Computed values

Pb₂CdCa₂Sr [P3̄m1] / DFT-r2SCAN / net magnetic moment: 0.00 μB per atom
GdCo2Be2 [I4/mmm] / DFT-r2SCAN / largest atomic moment: 7.18 μB / magnetisation: 0.91 T / size of the spin polarisation at Fermi level: 20 % / lead of parallel spins over the best other order: -55.7 meV per magnetic atom
VNa₂SiO₅ [P4/nmm] / r2SCAN+U / largest atomic moment: 0.72 μB / magnetisation: 0.00 T / lead of parallel spins over the best other order: -1 meV per magnetic atom
cubic perovskite HgRbF₃ / G0W0 with spin-orbit coupling / calculated band gap: 3.34 eV
Be₂SrF₆ [I4/mcm] / DFT-PBE / net magnetic moment: 0.00 μB per atom
NiSrSi₂ [Cmcm] / DFT-r2SCAN / net magnetic moment: 0.00 μB per atom
Bi₂Si₂O₇ [P1̄] / DFT-r2SCAN / electronic permittivity by r2SCAN: 3.60
PdRh₂H₅ [P3m1] / DFT-r2SCAN / density: 8.86 g/cm³ / energy above competing phases: 12 meV/atom / cohesive energy: 3.36 eV/atom / states at Fermi level: 0.24 per eV per atom